Crystal & System & Functional & Remark & Result \\
\hline
a-InGaZnO (In:Ga:Zn = 1:4:1) & O atom (bonded to 2 Ga and 1 Zn at 1.87 to 2.04 Å), no defects, quench #5 & HSE06 on r2SCAN geometries & such values missed their lab check; a learned potential made the glass & C_Q(¹⁷O) -3.54 MHz \\
gaseous Al(OH)2F & - & ωB97X-D3(BJ) & - & dipole moment 1.92 D \\